When the gas-phase oxidative addition MoCp(CO)(NO) + NH3 → MoH(NH2)Cp(CO)(NO) is calculated with ωB97X-D3(BJ) (ωB97X-V for some structures), the activation entropy at 298 K and 1 bar relative to the separated reactants on the singlet surface is -152.5 J/(mol K) and the ΔE_ZPE (singlet TS minus separated reactants) is -3.0 kJ mol⁻¹.
When an O atom (in O3Ru; bonded to Ru, and to Rh of the surface; one of 2 alike) of reacted RuO4 (split into O3Ru (on Rh) and O (on Rh)) on bare Rh(111) surface (at a coverage of 1.01/nm²) is calculated with RPBE ΔSCF on r²SCAN+rVV10 geometries (remark: not checked against measurements; other products may be lower), the chemical shift of the oxygen 1s binding energy relative to oxygen bonded to ruthenium in RuO4 vapour, corrected by adding the work function of the adsorbate-free surface is -4.46 eV.
When interstitial N in β-Ga2O3 (q = +2, S = 1/2, approximately C1 symmetry) is calculated with PBEsol on HSE06 geometries, the sum of Ga atomic spin populations is 0.05 electrons, the sum of N atomic spin populations is 0.56 electrons and the sum of O atomic spin populations is 0.39 electrons.
We ran TASK on r²SCAN+rVV10 geometries on a shorted Hf0.5Zr0.5O2-based FeCAP (Pca21 phase, (001) orientation) with CoSi2(001) electrodes terminated by silicon (8 cation planes thick, ordered alloy, fluorite-type CoSi2 strained to fit the film, abrupt single-domain model, polarization counted from cubic fluorite, with 1 O removed for each outermost cation at its top interface, polarized toward the top interface) (remark: not checked against measurements; the electrode is strained by up to 5.1%) and found that its out-of-plane internal field E_int in the film (positive if parallel to the polarization) is -6.9 MV/cm.
When As in place of one Co atom 3.8 Å below the Co/Si-terminated CoSi2(110) surface is calculated with RPBE on rescaled rev-vdW-DF2 geometries (remark: the same calculation in rev-vdW-DF2 missed its lab check on pure metals), the substitution energy of As for Co (As referenced to gas-phase AsH3 minus 3/2 H2, Co to ferromagnetic bulk Co) is 1.97 eV.
When dissociative electron attachment to gas-phase GeH2FCl yielding GeH2F⁻ + Cl is calculated with PBE0-D3(BJ)//ωB97X-D3(BJ) (remark: not checked against measurements), the 0 K thermochemical threshold energy is 2.18 eV.
We ran r²SCAN-D4//ωB97X-D3(BJ) on the gas-phase ion-pair formation e⁻ + PH(iPr) → P(iPr)⁺ (rearranged) + H⁻ + e⁻ (remark: not checked against measurements) and found that its 0 K thermochemical threshold energy is 10.41 eV.
We ran harmonic transition-state theory on optB88-vdW//rev-vdW-DF2 on SiF2CH3* dissociation to CH3* + SiF2* on Si-terminated TiSi2 (C54) (111) (remark: the same calculation in rev-vdW-DF2 missed its lab check on barriers) and found that its 200 °C forward rate constant, log10(k/s⁻¹) is 3.6, its 300 °C forward rate constant, log10(k/s⁻¹) is 5.1, its 400 °C forward rate constant, log10(k/s⁻¹) is 6.1 and its lg(k_rev/s⁻¹) at 300 °C, site-normalised, unit coverages is 8.9.
When the aqueous cleavage of the Si-Si bond of Si(SiH3)(PH2)(OH)-SiH3 (a cluster model of silicon with phosphorus) by OH⁻ (3 further explicit waters, etchant at 1 mol/L, associative path) is calculated with B3LYP-D4/C-PCM (remark: this method missed its lab check), the free energy rise between the two structures that determine the ωB97M-V barrier (25 °C) is 70.6 kJ mol⁻¹.
When YPd2Si2 (I4/mmm, no. 139) (r2SCAN-relaxed structure) is calculated with LAK + Boltzmann transport with a constant mean free path (remark: the same calculation in r2SCAN missed its lab check), the ordinary R_H at 295 K (H ∥ a, low-field limit, negative if electron-like) is 1.27 ×10⁻¹⁰ m³/C, the ordinary part of the weak-field Hall coefficient at 295 K for H//c (R_H < 0 if electron-like) is -1.02 ×10⁻¹⁰ m³/C and the low-field ordinary Hall constant at 295 K, averaged over field directions (positive if hole-like) is 0.510 ×10⁻¹⁰ m³/C.
We ran PBEsol ΔSCF on r²SCAN+rVV10 geometries on an F atom (bonded to Ta; F-Ta 1.87 Å; one of 4 alike) of intact adsorbed TaF5 on amorphous SiO2 with 4.1 OH per nm² (coverage 0.69 per nm²) (remark: not checked against measurements; one small patch, and a learned potential made the glass; the surface is metastable, as it has a lower form) and found that its F 1s binding energy shift vs. Ta-bonded F in gaseous TaF5 (F–Ta bond length 1.84 Å) is -1.99 eV.
When an O vacancy near the monoclinic-HfO2(001)/amorphous-SiO2 interface (0.8 Å into monoclinic HfO2 from interface 2, site bonded to 2 Hf) is calculated with r²SCAN (remark: one site in one model; the same calculation in HSE06 missed its lab check), the trap level E_t(+2/+1) above E_V of monoclinic HfO2 is 2.85 eV, the trap level E_t(+1/0) above E_V of monoclinic HfO2 is 3.47 eV and the trap level E_t(0/-1) above E_V of monoclinic HfO2 is 4.57 eV.
When an O atom (neighbours Ga at 1.83 Å (which has 4 O), Ga at 1.84 Å (4 O), Zn at 2.08 Å (5 O); 2.86 Å from the defect) at an O vacancy holding one H (charge -1; as H on metal; the missing O was bonded to 1 In and 2 Ga; nearest metals Ga at 1.8 Å, Ga at 2.0 Å, Ga at 2.8 Å, In at 3.0 Å and Zn at 3.3 Å) in a-InGaZnO (In:Ga:Zn = 1:3:2) is calculated with HSE06 ΔSCF on r²SCAN geometries (remark: not checked against measurements; a learned potential made the glass; metals trap two of the electrons, and in HSE06 such forms are almost never as stable as charge +1; includes a lasting rearrangement of the glass; without the cell's charged background, about 0.2 eV higher per unit of positive charge), the O 1s binding energy relative to the average for oxygen in the defect-free film is -0.49 eV.
When interstitial Co in TaB2 (P6/mmm) is calculated with PBEsol on r²SCAN geometries (remark: not checked against measurements; it pushes an atom of B off its site), the solution energy of Co relative to bulk Co is 4.03 eV.
When the reaction H2* + F* → HF* + H* on Si-terminated hexagonal MoSi2(10-11) is calculated with harmonic transition-state theory on RPBE//rev-vdW-DF2 (remark: DFT didn't follow the whole path), the log₁₀(k_1/s⁻¹), forward step, per site with θ = 1 for each adsorbed reactant, T = 200 °C is -6.1, the log₁₀(k_1/s⁻¹), forward step, per site with θ = 1 for each adsorbed reactant, T = 300 °C is -3.4, the log₁₀(k_1/s⁻¹), forward step, per site with θ = 1 for each adsorbed reactant, T = 400 °C is -1.5 and the lg(k_rev/s⁻¹) at 300 °C, site-normalised, unit coverages is 4.0.
When the dissociation of HCOOH into O2CH and H in the gas phase (parent molecule: formic acid) is calculated with ωB97M-V//ωB97X-D3(BJ) (remark: not checked against measurements), the energy required to break the bond at T = 0 K is 4.76 eV.
We ran transition-state theory on ωB97M(2)//PBE0-D3(BJ) on the gas-phase reaction B(tBu)3 → BH(tBu)2 + Me2C=CH2 (remark: not checked against measurements) and found that its log10 of the high-pressure-limit unimolecular rate constant k∞ in s⁻¹ at 200 °C is -1.3, its log10 of the high-pressure-limit unimolecular rate constant k∞ in s⁻¹ at 300 °C is 1.2 and its log10 of the high-pressure-limit unimolecular rate constant k∞ in s⁻¹ at 400 °C is 3.0.
We ran PBE0-D3(BJ) on the gas-phase reaction TaMeCl4 → TaCl4 + Me and found that its Ta-C bond length to the leaving ligand in the reactant is 2.130 Å, its total Wiberg-Mayer bond index to the leaving ligand is 0.95, its relaxed force constant of the bond that breaks is 212 N/m, its total Bader charge of the departing ligand in the reactant complex is -0.34 e and its D_e (frozen fragment geometries) is 335 kJ mol⁻¹.
We ran RPBE-D3//r²SCAN+rVV10 on Hf(NMe2)4 adsorbed on hydroxylated monoclinic HfO2(-111), with 2.3 terminal OH, 2.3 bridging OH and 2.3 H2O per nm² (molecular adsorption, coverage 0.76 nm⁻²) (remark: not checked against measurements; at best metastable, as a reacted form is lower in r2SCAN+rVV10; a bond of the surface opens) and found that its adsorption energy, negative when adsorption is favourable is -1.37 eV.
When the reaction O-H* + HfCl4 → O-HfCl3* + HCl at a full inhibitor layer of bis(dimethylamino)dimethylsilane (bound by SiMe2(NMe2)2 + H* → SiC4H12N* + C2H7N; 2.3 per nm²) on hydroxylated monoclinic ZrO2(-111), with 4.5 bridging OH per nm² (1.33 nm² cell) is calculated with ωB97M-V//r²SCAN+rVV10 (remark: not checked against measurements; other bonds change too; the reference layer relaxed to a lower form), the overall reaction energy, separated reactants to separated products is 1.84 eV.
When gaseous Al(OAc)3 (name: tris(acetato)aluminium) is calculated with ωB97M-V without VV10//ωB97X-D3(BJ), the molecular dipole moment is 0.17 D.
We ran a collision-limit estimate on PBE0-D3(BJ) on the gas-phase reaction BH2Me → BH2 + Me (remark: not checked against measurements) and found that its log10 of an upper bound on the high-pressure rate constant in s⁻¹ at 200 °C is -30.5, its log10 of an upper bound on the high-pressure rate constant in s⁻¹ at 300 °C is -22.1 and its log10 of an upper bound on the high-pressure rate constant in s⁻¹ at 400 °C is -16.2.
When an O atom (bonded to 4 In; 3.51 Å from the defect) at interstitial H (charge -1; as a hydroxyl; nearest metals In at 2.7 Å, In at 2.9 Å, In at 2.9 Å, In at 3.0 Å and In at 3.2 Å) in a-In2O3 is calculated with LAK on r²SCAN geometries (remark: such values missed their lab check; a learned potential made the glass; the structure isn't a minimum in HSE06; it may ionize in a larger cell; metals trap two of the electrons, and in HSE06 such forms are almost never as stable as charge +1; includes a lasting rearrangement of the glass), the ¹⁷O quadrupole coupling constant (C_Q) is 1.12 MHz.
When a surface Ni atom (bonded to H and 5 Si, and to Ge of the adsorbate; 0.2 Å above the adsorbate-free surface's top heavy atom) beside intact adsorbed GeH4 on bare (010) surface of NiSi (space group Pnma, b < a and b < c) (at a coverage of 0.89/nm²) is calculated with r²SCAN on r²SCAN+rVV10 geometries (remark: the thin slab distorts; the surface is metastable, as it has a lower form; partly dissociated, with a bond stretched by over 18%; at best metastable, as a reacted form is lower), the initial-state Bader charge of Ni (no core hole) is -0.14 e and the Bader charge of Ni with the core hole (hole charge included) is 0.16 e.
When the Sn–Re pair (neutral atoms, isolated) (state: lowest found, energy reference: free atoms) is calculated with scalar-relativistic Hartree-Fock (remark: not checked against measurements), the interaction energy ΔE_int at 0.4 Å is 8249.0 eV, the interaction energy ΔE_int at 0.45 Å is 5703.1 eV, the interaction energy ΔE_int at 0.5 Å is 4069.4 eV, the interaction energy ΔE_int at 0.6 Å is 2227.0 eV, the interaction energy ΔE_int at 0.7 Å is 1279.0 eV and the interaction energy ΔE_int at 0.8 Å is 753.7 eV.
We ran optB88-vdW//rev-vdW-DF2 on the reaction SiCl2N(CH3)2* → N(CH3)2* + SiCl2* on Si-terminated Mo3Si(110) (remark: not checked against measurements) and found that its energy of reaction with all species adsorbed separately is 0.39 eV.
We ran r²SCAN+rVV10 on free-standing wz-GaN(0001) (bulk space group P6_3mc, thickness of 5 cation layers) (clean slab) (remark: not checked against measurements; it may have no barrier to the lower form; only metastable) and found that its effective CN in cation plane 1, counted from the surface toward which the polarization points is 3.0, its effective CN in cation plane 2, counted from the surface toward which the polarization points is 3.9, its effective CN in cation plane 3, counted from the surface toward which the polarization points is 3.9, its effective CN in cation plane 4, counted from the surface toward which the polarization points is 3.9 and its effective CN in cation plane 5, counted from the surface toward which the polarization points is 3.7.
When a Ga atom (bonded to 4 O; to 5 O without the defect; 3.57 Å from the defect) at an O vacancy (charge +2; the missing O was bonded to 1 In and 2 Ga; nearest metals Ga at 1.7 Å, Ga at 2.1 Å, In at 2.8 Å, Zn at 3.0 Å and Ga at 3.4 Å) in a-InGaZnO (In:Ga:Zn = 1:4:1) is calculated with r²SCAN (remark: such values missed their lab check; a learned potential made the glass), the C_Q(⁷¹Ga) is 21.4 MHz and the electric field gradient asymmetry parameter is 0.80.
When an In atom (bonded to 5 O; 2.95 Å from the defect) at interstitial H (charge -1; as H on metal; nearest metals Ga at 1.6 Å, In at 1.9 Å, Ga at 2.7 Å, In at 2.9 Å and Ga at 3.0 Å) in amorphous In-Ga-O with In:Ga = 1:1 is calculated with HSE06 on r²SCAN geometries (remark: such values missed their lab check, which had only other elements; a learned potential made the glass; usually not the lowest form at this charge), the nuclear quadrupole interaction constant C_Q(¹¹⁵In) is -184 MHz.
When the O atom (of those within 4 Å) whose 1s level changes most at an O vacancy holding two H (charge 0) in amorphous In-Ga-Zn oxide (In:Ga:Zn = 3:1:1) is calculated with HSE06 on r²SCAN geometries (remark: such values missed their lab check; a learned potential made the glass), the average absolute ¹⁷O quadrupole coupling constant C_Q for 4 sites is 4.40 MHz, the lowest absolute value of C_Q(¹⁷O) across 4 sites is 2.82 MHz, the largest absolute ¹⁷O quadrupole coupling constant C_Q among 4 sites is 5.98 MHz and the 1σ scatter of absolute ¹⁷O C_Q values over 4 sites is 1.52 MHz.
When scandium-doped wurtzite GaN (33.3% of cation sites) with dopants filling consecutive basal planes in turn (relaxed lattice, Ga32Sc16N48 simulation cell) is calculated with GGA-PBEsol (remark: not checked against measurements), the clamped static relative permittivity perpendicular to the c axis is 11.54 and the static k value along c at fixed strain is 12.62.
When an ordered monolayer of the phosphonic acid C18H39O3P (R-PO(OH)2 → RPO3* + H2, R = octadecyl) on bare Cu(111) (4.55 molecules per nm², 1 per cell) is calculated with BEEF-vdW on rev-vdW-DF2 geometries (remark: this kind of calculation missed its lab check; such changes were mostly too negative), the work function shift ΔΦ on coating is -0.92 eV.